DFT results

crystal	system	functional	remark	E_surf (mean of both faces, relative to the crystal and free H2O at 0 K) [J/m^2]	ΔE per adsorbed H2O with respect to the clean film (negative when adsorption is favored) [eV]
a free-standing (101) film of 5 cation layers cut from tetragonal (P42/nmc) ZrO2	indexed on a 3.6 × 3.6 × 5.2 Å cell, with 3 H2O taken up on each face per 45 Å² cell	PBEsol on r2SCAN+rVV10 geometries	the same calculation in r2SCAN+rVV10 missed its lab check	-0.05	-1.170